With r2SCAN, we obtain for ThAl4C4 [I4/m, No. 87] a volume of 12.5 Å³/atom. With r2SCAN, we obtain for ordered Sn3Sb0.5As3.5 [R-3, No. 148] a volume of 23.9 Å³/atom.